Q: What does transition-state theory on rev-vdW-DF2//r2SCAN+rVV10 give for the reaction [C6H6N]* + Ru(tmm)(CO)3 → [C6H6N]Ru(tmm)(CO)2* + CO (Ru(tmm)(CO)3 = tricarbonyl(trimethylenemethane)ruthenium) at a full inhibitor layer of aniline (bound by aniline → C6H6N* + H*; 1.7 per nm²) on unpassivated a-HfO2 slab without adsorbates (1.19 nm² slab cell, gas phase at 10 Pa) (remark: not checked against measurements; an unconfirmed saddle; one patch of a glass that a learned potential made; with estimated vibrations)?
A: The log10(net TOF / s⁻¹) at 150 °C, without competing reactions is -20.8, the log10(net TOF / s⁻¹) at 250 °C, without competing reactions is -17.0 and the log10(net TOF / s⁻¹) at 350 °C, without competing reactions is -14.4.